| formula | case | theory | remark | ¹¹⁵In nuclear quadrupole coupling constant (C_Q) [MHz] | EFG asymmetry parameter η |
|---|---|---|---|---|---|
| a-InGaZnO₄ at a low density of 5.24 g/cm³ | In atom (bonded to 5 O at 2.07 to 2.18 Å), defect-free, melt-quenched sample 6 | r²SCAN | such values missed their lab check, which had only other elements; a learned potential made the glass | 269 | 0.52 |